Computed values

Q: What does r²SCAN give for Ta2CoIrGe2 (Cmm2)?
A: The average distance between Ir and its 8 nearest neighbours is 2.616 angstrom.